[r2SCAN] ZrSnTe4, sheet, +2% biaxial strain in its plane: computed band gap E_g = 0.0 eV
[PBEsol] perovskite YCrO3, +3% biaxial strain parallel to (001) (remark: not the ground state): net magnetic moment μ = 0.6 Bohr magnetons per atom
[HSEsol] Ba3Ti2SnO9 (No. 65): computed band gap E_g = 3.7 eV
[PBE] In4BP5 (Cm), +1% biaxial strain in the (001) plane: volume per atom = 23 Å³ per atom